DFT results

formula, symmetry, case, theory, result
AlGaAsSb, "P3m1, trigonal", "+2% biaxial strain in the (0001) plane, other dimensions held", optB88-vdW, ΔE vs. the undeformed cell 8.864 meV/atom; mean in-plane stress σ_∥ (positive = tensile) 2.479 GPa
NaLiMn3O6, C2, +1% uniaxial strain along [100], CHGNet 0.3.0 (machine-learned potential), ΔE vs. the undeformed cell 0.416 meV/atom; uniaxial tensile stress (negative in compression) 1.231 GPa
SnGe2SiO8, C2, -3% biaxial strain in the (100) plane, SevenNet-0 (machine-learned potential), ΔE vs. the undeformed cell 3.401 meV/atom; mean in-plane stress σ_∥ (positive = tensile) -1.139 GPa
zirconium(IV) bromide, "P2/c, monoclinic", +3% biaxial strain in the (001) plane, PET-OMat-S+D3(BJ) (machine-learned potential), ΔE vs. the undeformed cell 3.154 meV/atom; mean in-plane stress σ_∥ (positive = tensile) 0.452 GPa
TiSnC2, "R-3m, rhombohedral", "-3.6% biaxial strain in the (0001) plane, other dimensions held", PET-OMat-S (machine-learned potential), ΔE vs. the undeformed cell 45.24 meV/atom; mean in-plane stress σ_∥ (positive = tensile) -18.62 GPa
AlGa2InO6, "Cm, monoclinic", +0.5% biaxial strain in the (100) plane, PBE, ΔE vs. the undeformed cell 0.352 meV/atom; mean in-plane stress σ_∥ (positive = tensile) 1.184 GPa
Pd4Se3S5, R3, -0.8% biaxial strain in the (0001) plane, PET-OMAD-S (machine-learned potential), ΔE vs. the undeformed cell 0.814 meV/atom; mean in-plane stress σ_∥ (positive = tensile) -0.943 GPa
Ge2BiSbSe5, "R3m, rhombohedral", -0.5% biaxial strain in the (0001) plane, rev-vdW-DF2, ΔE vs. the undeformed cell 0.452 meV/atom; mean in-plane stress σ_∥ (positive = tensile) -0.426 GPa